Simulation summary

Q: What does HISS give for an O vacancy near the interface of amorphous Al2O3 on monolayer MoS2 (3.7 Å into the amorphous Al2O3 from interface 1, at a site bonded to 3 Al, Fermi level at the VBM of monolayer MoS2, against O2 molecules) (remark: one site in one model; includes a wider rearrangement of the stack; the defect moves or rebonds away from this site; not converged with the cell's size; a lower structure may be missing; not checked against measurements)?
A: The formation energy (charge +2) is 0.25 eV.

Task: estimate the RPBE//r²SCAN+rVV10 result for the reaction N-H* + N-Ti(OiPr)3* → (N)2Ti(OiPr)2* + iPrOH (later ligand exchange; following N-H* + Ti(OiPr)4 → N-Ti(OiPr)3* + iPrOH; the grafted Ti is bonded to one NH of the surface) on β-Si3N4(0001) with 6.0 NH2 and 6.0 NH per nm² (1.50 nm² cell) (remark: not checked against measurements).
Answer: reaction energy (to the separated products, at the best site found) 1.13 eV

Q: What does r²SCAN+rVV10 give for the reaction Ge-Se + NH3 → Ge-NH2 + H-Se of one molecule with one Ge-Se bond in GeSe (amorphous) (at one 2.5 Å bond picked for a low transition state, with the attacked Ge bonded to 2 Se, and the leaving Se to 2 Ge at an angle of 93° to the bond) (remark: not checked against measurements; a learned potential made the glass)?
A: The energy of the molecule beside the bond before it reacts (relative to the free gas and the empty glass) is -0.56 eV.

Task: estimate the HSE06-D3(BJ)//r²SCAN+rVV10 result for the reaction O-SnMe(NMe2)2* + O3 → O-Sn(NMe2)2(OOOMe)* (oxidant's insertion; following O-H* + SnMe(NMe2)3 → O-SnMe(NMe2)2* + HNMe2; the grafted Sn is bonded to one O of the surface) on α-cristobalite SiO2(101) with 4.9 single silanols per nm² (1.63 nm² cell) (remark: not checked against measurements; a spin crossing wasn't calculated; a structure isn't fully relaxed; its electronic state is in doubt; one determinant describes ozone poorly).
Answer: transition-state energy (relative to the separated reactants) 0.44 eV and reverse barrier 2.77 eV

Q: What does r²SCAN+rVV10 give for tetragonal HfO₂:La,P (P42/nmc, 6.25% La and 6.25% P relative to all cations) (stress-free, one quasi-random Hf28La2P2O64 cell) (remark: the tetragonal cell is distorted, and is tetragonal only on average)?
A: The mean Bader charge of La is 2.17 e, the mean Bader charge of Hf is 2.73 e, the mean Bader charge of P is 3.88 e and the mean Bader charge of O is -1.39 e.

Q: What does r²SCAN+rVV10 give for the band of the Hf-O stretch of OH bonded to Hf (mixed with the torsion of OH bonded to Hf; one mode per cell) at the reacting site before the step OH* + aniline → NHPh* + H2O on hydroxylated (1̄11) surface of monoclinic HfO₂ with 2.3 terminal OH/nm² and 2.3 bridging OH/nm² (1.3 nm² cell)?
A: The share of the named motion in the band is 75 %.

Q: What does HSE06 on r²SCAN geometries give for an In atom (bonded to 6 O; 2.79 Å from the defect) at interstitial H (charge +1; as a hydroxyl; nearest metals In at 2.6 Å, In at 2.7 Å, Ga at 2.7 Å, In at 2.8 Å and In at 3.0 Å) in a-InGaZnO (In:Ga:Zn = 2:1:2) (remark: such values missed their lab check, which had only other elements; a learned potential made the glass)?
A: The quadrupole coupling C_Q of ¹¹⁵In is -307 MHz.

Task: estimate the optB88-vdW//rev-vdW-DF2 result for the reaction Hf(CH3O)(MeCp)2(CH3)(g) + 1/2 Si2H6(g) → HfSi(s) + 2 cyclo[C(CH2)CHCHCHCH](g) + HCHO(g) + 5/2 H2(g) + CH4(g) (remark: this method missed its lab check, putting depositions too far uphill).
Answer: electronic reaction energy 5.07 eV, reaction free energy with each gas at 1 bar (200 °C) 1.39 eV, reaction free energy with each gas at 1 bar (300 °C) 0.74 eV and reaction free energy with each gas at 1 bar (400 °C) 0.08 eV

Q: What does binary-encounter-Bethe (BEB) theory on G0W0 levels//ωB97X-D3(BJ) give for gaseous CoCl2(OH2) (name: aquadichlorocobalt) (remark: not checked against measurements)?
A: The peak total electron-impact ionization cross section is 12.4 Å² and the electron energy at the peak of the ionization cross section is 83 eV.

Task: estimate the optB88-vdW//rev-vdW-DF2 result for the reaction Ti(CH₃)Cl₃* + H* → TiCl₃* + CH₄* on Si/Ti-terminated C54-TiSi₂(131) (axes a < b < c) (remark: the same calculation in rev-vdW-DF2 missed its lab check).
Answer: activation barrier from the separately adsorbed reactants 0.79 eV

Q: What does r²SCAN give for BP (F-43m) with Si on 3.12% of the B sites (1.3×10²¹ cm⁻³) (periodic array of neutral dopants, at the undoped r2SCAN lattice, no spin-orbit coupling) (remark: not checked against measurements)?
A: The band velocity relative to the undoped band's (corrected for the array's band folding, at the Fermi surface) is 0.98, the spectral weight kept by the unfolded band (at the Fermi surface) is 96 %, the share of the band on Si (at the Fermi surface) is 3.7 % and the share of the band on the replaced atom before doping (at the Fermi surface) is 1.2 %.

Q: What does RPBE//r²SCAN+rVV10 give for the reaction Ga* + 3 F* + 2 H2O(g) → Ga vacancy + GaF(OH)2(g) + 2 HF(g) at a top Ga atom (originally bonded to 5 F) on (011̄2) GaF₃ at the fivefold site (2.01 nm² cell) (remark: r2SCAN+rVV10 missed its lab check on which materials etch)?
A: The overall reaction energy per atom removed is 2.69 eV.

Q: What does BEEF-vdW on rev-vdW-DF2 geometries give for an ordered monolayer of the carboxylic acid C7H5F9O2 (R-COOH → RCOO* + ½ H2, R = 1H,1H,2H,2H-perfluorohexyl) on uncoated TiN(100) substrate (3.74 molecules per nm², 2 per cell) (remark: not checked against measurements)?
A: The reaction energy per molecule (from the uncoated surface and the gas, negative if favourable) is -2.49 eV and the work function of the uncoated surface is 3.15 eV.

Task: estimate the HSE06 on r²SCAN geometries result for an In atom (bonded to 4 O; to 5 O without the defect; 2.56 Å from the defect) at an O vacancy (charge +2; the missing O was bonded to 2 In and 2 Zn; nearest metals In at 2.1 Å, Zn at 2.2 Å, In at 2.6 Å, Zn at 2.8 Å and In at 3.4 Å) in a-InGaZnO (In:Ga:Zn = 5:1:3) (remark: such values missed their lab check, which had only other elements; a learned potential made the glass).
Answer: quadrupole coupling C_Q of ¹¹⁵In 287 MHz

Q: What does r²SCAN give for the Ga_Al-Nᵢ complex in aluminium nitride (charge +3, C1 symmetry, atom: the defect's N, with 1 N and 1 Al as neighbours) (remark: the structure may be metastable in r2SCAN)?
A: The single-atom (Einstein) wavenumber (stiffest axis, with all other atoms held) is 1499 cm-1, the single-atom (Einstein) wavenumber (middle axis, with all other atoms held) is 306 cm-1 and the single-atom (Einstein) wavenumber (softest axis, with all other atoms held) is 286 cm-1.

Q: What does ωB97M-V//r²SCAN+rVV10 give for SiMe3(NMe2) adsorbed on bare Ge(111), with adatoms and rest atoms (2×2) (coverage 0.60 per nm², intact) (remark: the same calculation in r2SCAN+rVV10 missed its lab check)?
A: The adsorption energy (negative if bound) is -1.13 eV.

Q: What does r²SCAN+rVV10 give for an isolated Sn atom on Mo(110) with a (2×1) O superstructure (1/2 ML, triply coordinated hollow sites) (unreacted with the surface) (remark: this method missed its lab check)?
A: The binding energy against the free atom (positive if bound) is 3.58 eV.

Q: What does r²SCAN give for an O atom (bonded to 3 In and 1 Zn at 2.03 to 2.48 Å) in amorphous oxide of In and Zn in the atomic ratio 2:1 (defect-free, quenched sample 8) (remark: such values missed their lab check; a learned potential made the glass)?
A: The quadrupole coupling C_Q of ¹⁷O is 2.55 MHz and the field-gradient asymmetry η is 0.78.

Task: estimate the GGA-PBEsol result for Si in place of Ti in the a-HfO₂ stack between TiN(001) electrodes (in the electrode's outer plane at interface 1, at a site bonded to 5 N + 1 O, 8.6×10¹³ per cm²) (remark: one site in one model).
Answer: Bader charge of the Si atom 2.96 e

Task: estimate the r²SCAN result for interstitial hafnium (Hfᵢ) diffusion in c-boron nitride (path: the lowest for long-range travel, charge +2) (remark: not checked against measurements).
Answer: lowest principal value of the saddle's elastic dipole less the ground state's orientation average (positive if it expands the crystal) -15.8 eV, middle principal value of the saddle's elastic dipole less the ground state's orientation average (positive if it expands the crystal) -4.9 eV and highest principal value of the saddle's elastic dipole less the ground state's orientation average (positive if it expands the crystal) 14.4 eV

Q: What does RPBE ΔSCF on r²SCAN+rVV10 geometries give for an O atom (bonded to 3 Al of the surface) of reacted RuO4 (split into O3Ru (on Al) and O (on Al)) on bare Al(111) slab (coverage 0.91 per nm²) (remark: not checked against measurements; other products may be lower)?
A: The core-level O 1s binding-energy shift (relative to O bonded to Ru in gaseous RuO4, after adding the adsorbate-free surface's work function) is -4.17 eV.

Task: estimate the r²SCAN+rVV10//rev-vdW-DF2 result for splitting of chemisorbed Rh(CH₂CHCH) into a rhodium adatom and adsorbed CH₂CHCH on Rh(100) (remark: the same calculation in rev-vdW-DF2 missed its lab check).
Answer: activation barrier from the adsorbed reactant 0.27 eV

Q: What does RPBE//r²SCAN+rVV10 give for the reaction SiHCl2* → SiHCl* + Cl* (decomposition of an adsorbed fragment; the group's Cl moves to a surface Ge atom that is three or more bonds from its site, and its Si atom bonds to a surface Ge atom that is two bonds from its site) at the two atoms of one dimer (Ge-SiHCl2 and Ge-H) on otherwise clean Si(001)-2×1, with its top layer of Ge (2.36 nm² cell) (remark: r2SCAN+rVV10 missed its lab check on barriers; the reference surface relaxed to a lower form)?
A: The activation barrier is 0.88 eV.

Task: estimate the RPBE on r²SCAN geometries result for a Cdᵢ center in divanadium nitride [P3̄1m] (remark: not checked against measurements).
Answer: solution energy (against bulk Cd) 7.42 eV